Computed values

magnesium sulfide (MgS) (P6_3mc), (10-10)-oriented surface, 6.9 Å film
functional: r2SCAN+D3(BJ)
electron affinity: 3.54 eV

Hf2TiN2 (C2/m)
functional: MS1
density of states within about 0.2 eV of the Fermi level: 0.383 states/eV per atom